Calculated properties

La2NiGaSb4 (P-4m2) by GGA-PBEsol -> density of states N(E) averaged over approximately E<sub>F</sub> ± 0.2 eV 0.371 states/eV per atom